Computed values

1. ordered Ta0.5Nb0.5C(1 1 0) surface [P4/mmm], film thickness 8.9 Å: DFT (PBEsol) (remark: doubtful: it includes the strain energy of another functional's geometry) surface energy γ 1.76 J m⁻²